First-principles data

crystal	symmetry	system	method	(−1/0) CTL above the VBM [eV]	(−1/0) CTL below the CBM [eV]
ordered GaSb₀.₂₅As₀.₇₅	#215	native As interstitial (Asᵢ)	r2SCAN+rVV10 with HSE06 band edges	0.50	0.33